Calculated properties

crystal, symmetry, system, expt., functional, remark, result
Ni8InSn2, Immm, "neutral Ni vacancy (11-fold site), 33-atom cell", -, LDA, -, density of states N(E) averaged over approximately EF ± 0.4 eV 0.952 states/eV per atom
Bi2HgSn2, #2, "(001) slab, 11.5 Å film", -, PBEsol, -, WF 4.08 eV
K2NiF4-type Ca2SiO4, I4/mmm, -, -, PBE0, -, computed band gap 6.89 eV
Y3Sc7, C2/m, "(100) surface, 8.3 Å film", -, r2SCAN+D3(BJ)-ATM, -, density of states N(E) averaged over approximately EF ± 0.2 eV 2.009 states/eV per atom
S2V3, #139, -, -, rVV10, -, lowest optical phonon frequency at Γ (imaginary shown as negative) 80.68 cm⁻¹
Cl6KV, #216, -, -, PET-OMat-S (machine-learned potential), -, enthalpy of formation -1.44 eV/atom
Au3Sn2Bi, P21/m, -, -, PBEsol, without LO-TO splitting, highest-frequency Γ mode without LO–TO splitting 142 cm⁻¹
Al2CoHf, #123, "neutral B at an interstitial site, 32-atom cell", -, PBEsol+DMFT, -, largest long-lived d-shell local moment in the paramagnetic state 0.291 μB; largest unscreened (instantaneous) d-shell local moment 1.344 μB
CV3, #62, "(010) slab, 6.5 Å film", -, PBEsol, -, WF 4.14 eV
Co3NiPd, #160, "(11-20) slab, 5.1 Å film", -, PBEsol, -, WF 4.57 eV
Ir2Co2PbGeO12, P31m, -, -, MACE-MPA-0 (machine-learned potential), -, Hill shear modulus 33.25 GPa; Hill Young's modulus EH 88.38 GPa; maximum phonon frequency at Γ (simulation cell) 583.1 cm⁻¹; ΔH_mix relative to IrCoPbO6 (P-31m) and IrCoGeO6 (P-31m) -11.49 meV per atom; polycrystalline Poisson's ratio ν (Hill average) 0.329; polycrystalline longitudinal sound velocity 4.040 km/s
corundum-type V2O3, R-3c, -, formation enthalpy = -1213 kJ/mol (298 K), TM, doubtful: it includes the strain energy of another functional's geometry, enthalpy of formation -2.39 eV/atom